| Compound | Space group | Method | Remark | Result |
|---|---|---|---|---|
| Ge3TiO8 | P-43m, no. 215 | PBEsol | - | mean electron mass 0.44 m_e |
| ditantalum pentoxide | I4/mmm, no. 139 | PBEsol | doubtful: it includes the strain energy of another functional's geometry | energy relative to the C2/m structure 130.1 meV/atom |